Calculated properties

Ru [P63/mmc], cleavage through a sheet of Co on Ru sites in the (0001) plane, 15.79 Co per nm² or 1 per primitive cell of the plane, neutral cell, cut between atomic planes 2.13 Å apart by r2SCAN meta-GGA (remark: this method missed its lab check) -> change in relaxed work of separation per Co atom (bulk-to-surface segregation energy, negative if embrittling) -0.34 eV, relative change in relaxed cleavage energy compared with the pristine crystal -15.5 %